an O vacancy with added F near the interface of amorphous Al2O3 on amorphous InGaZnO4, 6.6 Å into the amorphous InGaZnO4 from interface 2
functional: HSE06
remark: one site in one model; a lower structure may be missing; not checked against measurements
E_b(F) referenced to F interstitial 6.3 Å inside a-InGaZnO4, bound > 0, E_F = E_V of a-InGaZnO4: -1.30 eV
binding energy (positive if bound) relative to interstitial F 6.3 Å into the amorphous InGaZnO4, Fermi level at mid-gap of amorphous InGaZnO4: 1.33 eV